{"formula": "KHSe₃", "sg": "P-1", "xc": "r2SCAN+rVV10", "effective mass of holes in a direction inclined at 12° to [01−1] [m₀]": 1.2, "effective mass of holes in a direction inclined at 9° to [1−1−1] [m₀]": 2.4, "effective mass of holes in a direction inclined at 11° to [110] [m₀]": 10}
{"formula": "Ta₄TiS₁₀", "sg": "R3m", "xc": "r2SCAN+rVV10", "modulus of rigidity [GPa]": 29.9, "Young's modulus [GPa]": 75.3, "Poisson's ratio ν": 0.26, "theoretical density [g/cm^3]": 6.17, "bulk modulus [GPa]": 37.6, "A_U": 6.4}
{"formula": "PtNi₂Sc₄", "sg": "R-3m", "xc": "DFT (r2SCAN)", "abs. cross section per particle volume (small sphere in water, 400–700 nm) [μm²/μm³]": 19, "abs. cross section per particle volume (small sphere in water, 700–1350 nm) [μm²/μm³]": 6.7}
{"formula": "Al₉Cu₂La", "sg": "I4₁/amd", "xc": "DFT (r2SCAN)", "Im ε_inter at ħω = 3 eV": 16, "Im ε_inter at ħω = 5 eV": 5.2}